First-principles data

formula & space group & method & result \\
\hline
rhombohedral Ba-Pd-Au-In compound BaPdAuIn & R3m, rhombohedral & r2SCAN meta-GGA & average QTAIM atomic volume of Ba 28.9 Å3; average QTAIM atomic volume of Pd 25.5 Å3; average QTAIM atomic volume of Au 29.3 Å3; average QTAIM atomic volume of In 23.9 Å3 \\
rhombohedral bismuth sulfide & R$\bar{3}$c, rhombohedral & r2SCAN+rVV10 & average QTAIM atomic volume of Bi 22.8 Å3; average QTAIM atomic volume of S 30.4 Å3 \\
rhombohedral lithium platinum fluoride (LiPtF$_6$) & R$\bar{3}$, rhombohedral & r2SCAN meta-GGA & average QTAIM atomic volume of Li 3.0 Å3; average QTAIM atomic volume of Pt 11.1 Å3; average QTAIM atomic volume of F 13.7 Å3 \\
monoclinic calcium nickel phosphide (Ca$_2$Ni$_2$P) & C2/c, monoclinic & r2SCAN meta-GGA & average QTAIM atomic volume of Ca 13.9 Å3; average QTAIM atomic volume of Ni 19.1 Å3; average QTAIM atomic volume of P 23.3 Å3 \\
tetragonal Ti-Mn-Ru compound Ti$_5$Mn$_4$Ru & P4/mmm, tetragonal & r2SCAN meta-GGA & average QTAIM atomic volume of Ti 10.2 Å3; average QTAIM atomic volume of Mn 17.0 Å3; average QTAIM atomic volume of Ru 19.9 Å3 \\
monoclinic rubidium calcium vanadium sulfide (RbCaVS$_4$) & P2$_1$/m, monoclinic & r2SCAN+rVV10 & average QTAIM atomic volume of Rb 27.9 Å3; average QTAIM atomic volume of Ca 13.7 Å3; average QTAIM atomic volume of V 9.4 Å3; average QTAIM atomic volume of S 32.7 Å3 \\
rhombohedral AuSn$_2$SeS$_3$ & R$\bar{3}$m, rhombohedral & r2SCAN+rVV10 & average QTAIM atomic volume of Au 25.6 Å3; average QTAIM atomic volume of Sn 17.9 Å3; average QTAIM atomic volume of Se 35.7 Å3; average QTAIM atomic volume of S 25.9 Å3 \\
orthorhombic Pr$_3$NS$_3$ & Pnma, orthorhombic & r2SCAN meta-GGA & average QTAIM atomic volume of Pr 20.0 Å3; average QTAIM atomic volume of N 16.6 Å3; average QTAIM atomic volume of S 30.1 Å3 \\
orthorhombic cesium lithium lead bromide (Cs$_2$LiPbBr$_5$) & Cmc2$_1$, orthorhombic & r2SCAN+rVV10 & average QTAIM atomic volume of Cs 38.4 Å3; average QTAIM atomic volume of Li 4.2 Å3; average QTAIM atomic volume of Pb 25.6 Å3; average QTAIM atomic volume of Br 44.0 Å3 \\
Mn3Fe3Ge2 & P-6m2 & r2SCAN meta-GGA & average QTAIM atomic volume of Mn 11.6 Å3; average QTAIM atomic volume of Fe 12.1 Å3; average QTAIM atomic volume of Ge 16.5 Å3 \\
monoclinic La$_6$SiBi$_2$Te$_3$ & C2/m, monoclinic & r2SCAN+rVV10 & average QTAIM atomic volume of La 24.8 Å3; average QTAIM atomic volume of Si 38.9 Å3; average QTAIM atomic volume of Bi 45.2 Å3; average QTAIM atomic volume of Te 44.2 Å3 \\
monoclinic Cu$_3$O$_2$(AsF$_6$) & C2/m, monoclinic & r2SCAN+U+rVV10 & average QTAIM atomic volume of Cu 12.9 Å3; average QTAIM atomic volume of As 5.1 Å3; average QTAIM atomic volume of O 14.8 Å3; average QTAIM atomic volume of F 13.8 Å3 \\